Simulation summary

Compound	Symmetry	Case	Method	Remark	Result
4H-SiC	-	H interstitial paired with a Si monovacancy, 4H polytype, charge -2, C1 but nearly Cs symmetry, local vibrational mode: the highest of 3, mainly a stretch of C-H	r²SCAN	-	harm. freq. 2960 cm^-1; ω_harm (defect H → D) 2171 cm^-1; wavenumber ν̃ in the harmonic approximation (C-13 rather than C-12 at a site 1.10 Å away from the defect's H) 2952 cm^-1
bare AlN(10-10)	-	band of the umbrella of CH3 bonded to N (mixed with the antisymmetric deformation of CH3 bonded to N; the lower in wavenumber of 2 such; one mode per cell) at the reacting site after the step SiMe3(NMe2) → SiMe3* + NMe2*, 0.9 nm² supercell	GGA-PBEsol	the product may have lower forms	harm. freq. 1334 cm^-1
α-Al2O3(0001) (hydroxylated, bridging OH: 15.3 nm⁻²)	-	band of the O-C stretch of CH3 bonded to O (the lower in wavenumber of 2 such; 2 modes per cell) at the reacting site after the step O-H* + Hf(OMe)4 → O-Hf(OMe)3* + MeOH, 1.4 nm² supercell	rev-vdW-DF2	such values missed their lab check in r2SCAN+rVV10; the product may have lower forms	ω_harm (intensity-weighted mean) 1080 cm^-1
low quartz (SiO2)	-	K interstitial paired with C incorporated on the Si sublattice, charge +1, C1 symmetry, local vibrational mode: the 4th highest of 4, in a phonon gap	r²SCAN	its lab check passed, but had no case like this; may depend on the cell's size and k-points	harm. freq. 917 cm^-1; harmonic wavenumber ν̃ with the defect's carbon-12 atom replaced by carbon-13 911 cm^-1
monoclinic HfO2	P21/c	B interstitial, charge +3, C1 symmetry, local vibrational mode: the 2nd highest of 3	RPBE at r²SCAN's lattice	its lab check passed, but had no case like this; the structure may be metastable in r2SCAN	harm. freq. 980 cm^-1
gaseous NiBr2⁻	-	doublet, anion of: nickel dibromide	ωB97X-D3(BJ)	-	harmonic wavenumber of normal mode 1 of 4 in order of increasing frequency 72 cm^-1; harmonic wavenumber of normal mode 2 of 4 in order of increasing frequency 87 cm^-1; harmonic wavenumber of normal mode 3 of 4 in order of increasing frequency 177 cm^-1; harmonic wavenumber of normal mode 4 of 4 in order of increasing frequency 327 cm^-1
β-Si3N4(0001) with surface densities of 6.0 nm⁻² for NH2 and 6.0 nm⁻² for NH	-	band of the bend of NH bonded to two Si (mixed with the antisymmetric Si-N stretch of NH bonded to two Si; the higher in wavenumber of 2 such; one mode per cell) at the reacting site after the step N-H* + MoF6 → N-MoF5* + HF, 1.5 nm² supercell	rev-vdW-DF2	such values missed their lab check in r2SCAN+rVV10; the product may have lower forms	harm. freq. 1158 cm^-1
H-covered Ge(111)	-	band of the antisymmetric As-H stretch of AsH2 bonded to Ge (one mode per cell) at the reacting site after the step AsH3(g) + H* → AsH2* + H2(g) (at a surface Ge atom), 1.2 nm² cell	r²SCAN+rVV10	the product may have lower forms	harm. freq. 2164 cm^-1; Morse estimate of the anharmonic vibrational wave number 2086 cm^-1; vibrational wavenumber in the harmonic approximation with hydrogen exchanged for deuterium 1541 cm^-1